Calculated properties

α-cristobalite SiO2(101) with 4.9 single silanols per nm², band of the Si-O stretch of OH bonded to Si (mixed with the motion of the slab's own bonds; 2 modes per cell) at the reacting site after the step Hf-O-H* + SiCl4 → Hf-O-SiCl3* + HCl (earlier: HfCl4 binds at O-H and loses Cl as HCl, then H2O replaces the grafted group's Cl with OH, releasing HCl (three times)), 1.6 nm² cell by r2SCAN+rVV10 (remark: not checked against measurements; the product may have lower forms) → infrared intensity (per cell, field normal to the surface) 81 km/mol
adsorbate-free Si(001)-(2x1), band of the antisymmetric Si-H stretch of SiH2 bonded to two Si (one mode per cell) at the reacting site after the step SiH2(g) → SiH2* (at the two atoms of one dimer (bare Si and bare Si)), 2.4 nm² per periodic cell by r2SCAN+rVV10 (remark: not checked against measurements; this method's intensities are noisy on Si and Ge, and weak ones by twofold or more; the product may have lower forms) → infrared intensity (per cell, field normal to the surface) 0.0 km/mol